DFT results

Crystal	Symmetry	Case	Theory	Remark	Result
CsRhSe2	R3m	-	PET-OMAD-S (machine-learned potential)	-	elastic modulus C<sub>44</sub> 24.62 GPa; ν<sub>VRH</sub> 0.301; isotropic aggregate V<sub>P</sub> 3.755 km s⁻¹; polycrystalline transverse sound velocity 2.004 km s⁻¹; Debye temperature Θ<sub>D</sub> from the average sound velocity 229.5 K
monoclinic CuCo<sub>2</sub>VTa<sub>2</sub>	C2/m, No. 12	-	MACE-MPA-0 (machine-learned potential)	-	B<sub>0</sub> 192 GPa
tetragonal As<sub>3</sub>S<sub>3</sub>O<sub>2</sub>	I4/mmm, No. 139	-	r²SCAN+D3(BJ)	-	volumetric mass density 4.604 g/cm3; nearest-neighbor distance averaged over all atoms 2.188 angstrom; lattice parameter along the a axis 3.579 angstrom; c-axis length 39.76 angstrom; average distance from the As site to the atoms in its nearest-neighbour shell 2.261 angstrom
Ag2HgGaF6	C2/m	-	PET-MAD-S 1.6 (machine-learned potential)	-	formation energy from the elements -1.87 eV per atom
rhombohedral Zn<sub>2</sub>AuBa	R3m, No. 160	-	DFT-PBEsol	-	formation energy from the elements -0.38 eV per atom
Pb3SeTe2	P-3m1	-	DFT-PBEsol	-	computed band-gap energy 0.48 eV
tetragonal CaCu<sub>2</sub>GeTe<sub>4</sub>	I-42m, No. 121	(100) plane strained biaxially by -0.8%	GAM	-	volume 33.0 Å3/atom
TaPd2Ni	P4/mmm	-3.6% biaxial strain in the (001) plane, other dimensions held	DFT-PBEsol	-	lowest zone-center optical phonon frequency (negative if imaginary) 131.5 cm-1
Rb2P3N3	Fmmm	-	hybrid DFT (HSE06)	doubtful: it includes the strain energy of another functional's geometry	excess enthalpy over a mechanical mixture of I4/mcm RbN<sub>3</sub> and I4/mcm RbP<sub>3</sub> 163.8 meV/atom
tetragonal AlTiN<sub>2</sub>	I4<sub>1</sub>/amd, No. 141	-	r²SCAN+rVV10	-	computed band-gap energy 0.00 eV
Sc2SiTe	R3m	-	HISS	-	average DOS within approximately ±0.2 eV of the Fermi level 0.103 states/eV per atom
trigonal Mo<sub>3</sub>TaSe<sub>7</sub>Te	P3m1, No. 156	external pressure of 4.5 GPa	r²SCAN+D3(BJ)	-	average DOS within approximately ±0.4 eV of the Fermi level 0.215 states/eV per atom
tetragonal NbTaGe	I4mm, No. 107	-	SOGGA	-	formation energy from the elements -0.30 eV per atom
tetragonal In<sub>2</sub>AuCu	P4/mmm, No. 123	external pressure of 10 GPa	DFT-PBEsol	doubtful	avg. Fermi velocity v<sub>F</sub> 9.748 10⁵ m/s
HfTi3C2N2	P4/mmm	-	DFT-PBEsol	-	ρ(300 K) 19.8 μΩ-cm
rhombohedral SbGeSi<sub>6</sub>	R3, No. 146	-	DFT-PBEsol	-	volume 19.7 Å3/atom
MoFeCoPb	F-43m	on the lattice of CrFeCoPb	DFT (LDA)	-	average DOS within approximately ±0.2 eV of the Fermi level 1.272 states/eV per atom; avg. Fermi velocity v<sub>F</sub> 1.699 10⁵ m/s; degree of spin polarisation around E<sub>F</sub> 0.84 %; largest local magnetic moment (spin contribution) 1.113 μB
rhombohedral Ru<sub>3</sub>OsSe<sub>8</sub>	R-3, No. 148	-	hybrid DFT (HSE06)	-	computed band-gap energy 1.00 eV
monoclinic RuNb<sub>2</sub>	C2/m, No. 12	-	DFT-PBEsol	-	volume 16.2 Å3/atom
tetragonal Ni<sub>2</sub>PdVGe<sub>2</sub>	P4mm, No. 99	external pressure of 10 GPa	DFT (r2SCAN)	-	volume 12.7 Å3/atom
cubic OsTaLiSi	F-43m, No. 216	-	hybrid DFT (HSE06)	-	computed band-gap energy 1.09 eV
cubic Li<sub>9</sub>NS<sub>3</sub>	Pm-3m, No. 221	-	DFT-PBEsol	-	formation energy from the elements -1.08 eV per atom
trigonal Al<sub>4</sub>In<sub>2</sub>N<sub>5</sub>P	P3m1, No. 156	at the lattice parameters of Ga<sub>2</sub>Al<sub>4</sub>N<sub>5</sub>P	DFT (r2SCAN)	without LO-TO splitting	highest phonon wavenumber at q = 0 (without LO–TO splitting) 903 cm-1
trigonal Zr<sub>2</sub>HfO<sub>6</sub>	P-31m, No. 162	-	DFT-PBEsol	-	elastic modulus C<sub>13</sub> 145.4 GPa; elastic modulus C<sub>33</sub> 233.7 GPa; elastic modulus C<sub>44</sub> 131.2 GPa; ν<sub>VRH</sub> 0.285; isotropic aggregate V<sub>P</sub> 7.081 km s⁻¹; polycrystalline transverse sound velocity 3.880 km s⁻¹